formula, space group, theory, ΔHf [eV/atom]
Cl4 Cu3, P21/c, DFT-r2SCAN, -0.66
O2 Rb1 Tl1, I-42d, DFT-r2SCAN, -1.08